Relaxed structures from a DFT study of these cases:
- a Ge dangling bond (backed by two Ge and one O) with As in place of the Ge near the interface of GeO2 on Ge(001)
- a Ge dangling bond (backed by two Ge and one O) near the interface of GeO2 on Ge(001)

They can include metastable forms and reference structures, such as a clean host or a free molecule. Learned potentials proposed many of the starting structures, and made any amorphous part.

A periodic cell (AsGe123H5O63), relaxed in HSE06:
192
Lattice="11.3532 0 0 0 11.3532 0 0.4811 -0.3806 28.5721" pbc="T T T"
H 4.329 9.316 0.079
O 5.001 4.863 0.153
O 5.807 0.558 0.571
O 8.582 8.248 0.825
O 3.159 2.839 0.864
H 11.16 5.436 1.033
Ge 7.205 1.358 1.328
Ge 2.03 7.434 1.301
Ge 9.768 9.483 1.34
Ge 1.972 1.659 1.467
Ge 4.278 4.039 1.539
Ge 10.189 4.371 1.546
Ge 3.857 9.178 1.51
Ge 7.455 7.124 1.67
Ge 0.196 8.397 2.674
Ge 3.047 11.185 2.733
Ge 8.601 11.194 2.673
Ge 0.178 2.757 2.774
Ge 5.912 2.785 2.842
Ge 2.94 5.642 2.77
Ge 5.734 8.361 2.873
Ge 8.741 5.603 3.038
Ge 10.068 1.269 4.105
Ge 4.487 1.261 4.178
Ge 1.548 4.204 4.213
Ge 1.519 9.88 4.167
Ge 7.184 9.864 4.19
Ge 7.259 4.17 4.325
Ge 4.394 6.915 4.293
Ge 10.217 7.05 4.283
Ge 3.02 2.732 5.546
Ge 8.708 2.695 5.614
Ge 2.959 8.429 5.595
Ge 8.677 8.463 5.582
Ge 0.108 11.259 5.604
Ge 5.813 5.548 5.721
Ge 0.199 5.59 5.704
Ge 5.852 11.261 5.677
Ge 1.568 1.339 6.977
Ge 10.099 4.143 7.046
Ge 7.271 7.029 7.019
Ge 4.398 9.827 7.032
Ge 7.286 1.317 7.073
Ge 4.394 4.107 7.078
Ge 1.607 7.013 7.09
Ge 10.064 9.851 7.057
Ge 2.974 -0.084 8.407
Ge 0.181 2.736 8.449
Ge 8.666 5.588 8.423
Ge 5.842 8.421 8.448
Ge 8.677 -0.095 8.505
Ge 5.845 2.719 8.475
Ge 3.01 5.569 8.494
Ge 0.143 8.421 8.463
Ge 1.584 9.85 9.846
Ge 4.39 1.305 9.856
Ge 10.125 1.326 9.891
Ge 1.576 4.145 9.901
Ge 7.257 4.185 9.852
Ge 4.452 6.994 9.887
Ge 10.072 6.986 9.869
Ge 7.237 9.836 9.902
Ge 8.7 2.793 11.247
Ge 0.193 -0.11 11.295
Ge 5.773 -0.109 11.287
Ge 3.014 2.725 11.312
Ge 5.844 5.558 11.311
Ge 11.492 5.572 11.284
Ge 3.021 8.447 11.255
Ge 8.662 8.403 11.303
Ge 7.2 1.4 12.576
Ge 1.592 7.018 12.627
Ge 1.623 1.277 12.739
Ge 4.412 4.158 12.75
Ge 10.098 4.161 12.739
Ge 7.238 6.984 12.732
Ge 10.123 9.818 12.693
Ge 4.379 9.842 12.768
Ge 8.619 -0.027 13.897
Ge 5.848 2.723 14.143
Ge 11.563 2.714 14.103
Ge 2.947 5.615 14.091
Ge 0.237 8.388 14.116
Ge 5.784 8.382 14.146
Ge 8.684 5.604 14.152
Ge 2.989 -0.114 14.272
Ge 7.317 9.862 15.326
Ge 10.068 1.251 15.373
Ge 1.554 4.201 15.53
Ge 10.231 6.915 15.544
Ge 4.502 1.278 15.645
Ge 7.255 4.181 15.552
Ge 4.274 7.03 15.602
Ge 1.554 9.773 15.717
Ge 9.19 8.908 16.545
Ge 10.888 10.757 16.718
Ge 8.951 2.904 16.757
Ge 3.3 3.064 16.888
Ge 5.63 5.463 16.867
Ge 5.999 11.126 16.905
As 11.387 5.355 17.148
O 10.116 4.144 17.252
Ge 2.932 8.372 17.264
O 4.491 4.248 17.482
H 6.876 0.614 17.832
O 6.373 6.421 18.167
O 8.44 8.789 18.158
O 8.487 2.196 18.311
O 10.832 0.114 18.357
O 2.545 2.454 18.369
Ge 4.669 9.709 18.386
O 2.047 7.332 18.486
O 10.654 7.397 19.342
O 3.938 11.058 19.266
O 6.752 3.915 19.557
O 5.5 8.724 19.608
O 1.105 9.615 19.595
Ge 6.347 7.208 19.727
Ge 0.948 7.886 19.746
Ge 9.203 8.349 19.654
Ge 8.252 3.033 19.813
Ge 11.125 10.707 19.888
Ge 2.626 2.956 20.032
O 9.646 4.001 20.18
O 3.853 4.166 20.255
O 1.12 3.728 20.414
O 7.944 7.45 20.43
O 9.757 9.782 20.493
Ge 5.505 4.406 20.699
Ge 3.985 0.225 20.914
O 5.629 6.129 20.912
O 11.641 0.574 20.979
O 2.919 1.587 21.062
O 8.033 1.914 21.127
O 5.614 0.688 21.329
Ge 10.98 3.848 21.292
O 1.242 7.489 21.42
O 3.519 10.241 21.917
Ge 6.578 1.913 22.094
O 5.877 3.513 22.152
O 10.936 5.33 22.161
O 10.713 2.638 22.503
Ge 11.319 1.016 22.63
O 5.685 8.405 22.586
Ge 0.44 6.691 22.767
O 10.157 -0.092 23.247
Ge 4.442 9.503 23.19
O 10.456 7.519 23.585
O 1.35 0.986 23.687
O 6.99 1.539 23.727
O 3.408 2.895 23.656
O 7.709 6.418 23.697
Ge 6.123 7.171 23.771
O 1.727 6.275 23.872
O 4.68 6.148 23.974
H 3.926 3.593 24.066
O 3.254 8.632 24.122
O 5.069 10.822 24.143
Ge 6.591 0.119 24.643
Ge 2.11 2.254 24.613
Ge 9.242 6.715 24.591
Ge 3.198 6.946 24.555
O 7.956 10.389 24.602
Ge 9.566 -0.287 24.882
O 0.95 3.521 24.889
O 10.033 5.251 25.13
O 6.048 8.225 25.173
O 10.458 9.78 25.625
H 9.561 1 25.682
Ge 11.229 4.311 25.991
O 8.734 7.625 26.006
O 2.795 1.55 26.053
O 6.441 0.673 26.291
O 3.082 6.707 26.282
Ge 7.104 8.011 26.527
O 1.687 10.237 26.482
O 10.373 3.023 26.818
Ge 11.542 9.467 26.924
O 0.491 7.759 26.958
Ge 2.666 0.174 27.095
O 0.858 5.119 27.199
O 6.416 6.61 27.29
Ge 1.747 6.627 27.436
O 6.9 9.453 27.487
O 4.208 10.789 27.451
Ge 5.946 10.938 27.549
O 8.103 4.335 27.7
Ge 9.356 3.227 28.237
O 1.805 0.654 28.532
Ge 6.948 5.421 28.457
O 10.846 9.925 28.462
O 8.628 1.655 28.565
